DFT results

SevenNet-l3i5 (machine-learned potential) gives Fe5Pd in No. 187 (remark: without LO-TO splitting) a highest optical phonon frequency at Γ of 418 cm⁻¹.
SevenNet-l3i5 (machine-learned potential) gives a sheet of Bi2Te3 (remark: without LO-TO splitting) a highest optical phonon frequency at Γ of 139 cm⁻¹.
DFT (r2SCAN) gives LiFeP in P4/nmm (-3% uniaxial strain along [001]) (remark: without LO-TO splitting) a highest optical phonon frequency at Γ of 429 cm⁻¹.
MACE-MPA-0 (machine-learned potential) gives MoW in No. 67 (+1% biaxial strain in the (010) plane) (remark: without LO-TO splitting) a highest optical phonon frequency at Γ of 222 cm⁻¹.